Computed values

Q: What does LDA give for BaPdZnGa in #160 (remark: doubtful: it includes the strain energy of another functional's geometry)?
A: The ΔEf is -0.5 eV atom⁻¹.

Task: estimate the PET-OMAD-S (machine-learned potential) result for Ge5SSe3Te in #160.
Answer: lowest zone-centre optic mode frequency (negative when imaginary) 41.76 cm⁻¹, lattice thermal conductivity at 300 K, averaged over x, y and z 1.453 W/m·K, κph(300 K) perpendicular to the c axis 1.622 W/m·K, κL,c(300 K) 1.113 W/m·K and average lattice thermal conductivity of the isotopically pure crystal at 300 K 1.461 W/m·K

Q: What does rVV10 give for PNO2F6 in #12 (at 1 gigapascals)?
A: The V/N is 11 Å³/atom.

Task: estimate the HSE06 result for rock-salt InSe (under uniaxial strain of +2% in the [001] direction).
Answer: lowest zone-centre optic mode frequency (negative when imaginary) 54.88 cm⁻¹

Task: estimate the PBEsol result for CsRbZn2I6 in Cm (remark: doubtful: it relaxed to a cell whose proportions differ from the given one's by over 8%).
Answer: V/N 42 Å³/atom

Q: What does LC-ωPBE give for SrAl2Ge2O8 in P-3?
A: The computed energy gap is 11.5 eV.

Q: What does PBEsol give for Mn6GaSn2Si3 in #65?
A: The density ρ is 7.745 g/cm³, the mean nearest-neighbour (NN) spacing is 2.481 angstrom, the lattice parameter a is 3.953 angstrom, the unit-cell parameter b is 11.88 angstrom, the lattice parameter c is 6.585 angstrom and the Ga–neighbour distance averaged over the 12 closest atoms is 2.745 angstrom.

Task: estimate the r2SCAN+D3(BJ)-ATM result for CsRbGeBr4 in #107 ((110) biaxial strain, ε = -1%).
Answer: computed smallest valence-to-conduction band gap at the same k-point 1.271 eV

Task: estimate the LAK result for YCo3B2 in #191 (at 10 gigapascals).
Answer: DOS near EF (about ±0.2 eV) 0.483 states/eV per atom

Experimentally, unstrained YC2 (CaC2 type (C11a), body-centred tetragonal, I4/mmm) has a band gap of 0 eV (a metal, no gap).
Task: estimate the MS2 result for tetragonal YC2 (under uniaxial strain of +2% in the [110] direction).
Answer: computed energy gap 0.0 eV

Task: estimate the PET-OMat-S (machine-learned potential) result for Al3BP4 in #186.
Answer: ΔEf -0.4 eV atom⁻¹

Task: estimate the PBEsol result for Ag2ScInS4 in #82.
Answer: bulk elastic modulus 64 GPa

Q: What does r2SCAN give for HfPt2Ag in #123?
A: The DOS near EF (about ±0.2 eV) is 0.248 states/eV per atom, the avg. Fermi velocity vF is 8.022 10⁵ m/s, the intraband plasma frequency ωp (isotropic average) is 5.078 eV, the Drude ħω_p (ab-plane component) is 5.642 eV, the intraband plasma energy for polarisation parallel to the c axis is 3.699 eV and the direction-averaged resistivity scaling figure of merit (ρ0λ) is 15.84 10⁻¹⁶ Ω m².

When Ga0.5In0.5P (alloy, F-43m) is measured, the band gap is 1.9 eV (298 K, direct, disordered, lattice-matched to GaAs, spectroscopic ellipsometry).
Q: What does HISS give for InGaP2 in #115 (3/3 superlattice)?
A: The computed energy gap is 2.2 eV.

Q: What does PBEsol give for InGa2BAs4 in Pm?
A: The V/N is 21 Å³/atom.

Task: estimate the PBEsol result for ZrSc2Pt3Pd3In3 in #44 ((100) biaxial strain, ε = +2%).
Answer: V/N 18 Å³/atom